Compound; Case; Method; Remark; Result
clean α-Al2O3(0001); "surface Al atom (bonded to 3 O, and to C of the adsorbate; 0.6 Å above the adsorbate-free surface's top heavy atom) beside reacted ZnMe2 (split into CH3Zn (on O) and CH3 (on Al)), adsorbate coverage of 0.73 per nm²"; PBEsol ΔSCF on r2SCAN+rVV10 geometries; "its lab check passed, but had no case like this; its calibration, in a metal, may not carry over; other products may be lower"; Al 2p3/2 binding energy (referenced to the vacuum level of the adsorbate-free surface, calibrated to one measured line) 77.26 eV
bare NiAl(110); "surface Al atom (bonded to 6 Ni and 4 Al, and to Cl of the adsorbate; level with the adsorbate-free surface's top heavy atom; one of 2 alike) beside reacted SiMe2Cl2 (split into C2H6ClSi (on Al and Ni) and Cl (on Al and Ni)), coverage 1.08 per nm²"; PBEsol ΔSCF on r2SCAN+rVV10 geometries; "its lab check passed, but had no case like this; its calibration, in a metal, may not carry over; other products may be lower"; BE(Al 2p3/2) relative to the Fermi edge with single-line experimental calibration 72.92 eV
bare RuAl(110); "surface Al atom (bonded to 6 Ru and 2 Al, and to F of the adsorbate; 0.2 Å above the adsorbate-free surface's top heavy atom; one of 2 alike) beside intact adsorbed SiF4, coverage 1.00 per nm²"; r2SCAN ΔSCF on r2SCAN+rVV10 geometries; "its lab check passed, but had no case like this; partly dissociated, with a bond stretched by over 18%; its calibration, in a metal, may not carry over; at best metastable, as a reacted form is lower"; BE(Al 2p3/2) relative to the Fermi edge with single-line experimental calibration 72.38 eV
clean AlN(10-10); "surface Al atom (bonded to 3 N, and to Cl of the adsorbate; level with the adsorbate-free surface's top heavy atom) beside intact adsorbed AlMe2Cl, adsorbate coverage of 1.08 per nm²"; r2SCAN ΔSCF on r2SCAN+rVV10 geometries; "its lab check passed, but had no case like this; its calibration, in a metal, may not carry over; at best metastable, as a reacted form is lower"; Al 2p3/2 binding energy (referenced to the vacuum level of the adsorbate-free surface, calibrated to one measured line) 78.16 eV
α-cristobalite SiO2(101) with 4.9 single silanols per nm²; Al atom (bonded to 3 C, and to O of the surface) of intact adsorbed AlMe3, coverage 0.61 per nm²; HSE06 ΔSCF on r2SCAN+rVV10 geometries; "its lab check passed, but had no case like this; its calibration, in a metal, may not carry over"; Al 2p3/2 binding energy (referenced to the vacuum level of the adsorbate-free surface, calibrated to one measured line) 77.95 eV
Al(111) (clean surface); "surface Al atom (bonded to 6 Al, and to Cl and Mo of the adsorbate; 0.3 Å above the adsorbate-free surface's top heavy atom) beside the adsorbed product of the step MoOCl4 → MoOCl3* + Cl*, adsorbate coverage of 0.91 per nm²"; PBEsol ΔSCF on r2SCAN+rVV10 geometries; "its lab check passed, but had no case like this; the product may have lower forms"; "BE(Al 2p3/2) relative to the Fermi edge with single-line experimental calibration 73.10 eV; XPS chemical shift of Al 2p3/2 from the substrate component 0.45 eV"